Co7Cu3 in P3m1, trigonal; DFT-HSE06 (remark: doubtful: the cell isn't fully relaxed); density of states within about 0.4 eV of the Fermi level 0.352 states/eV per atom; spin polarisation near the Fermi level -35.29 %; largest spin moment on one atom 2.167 μB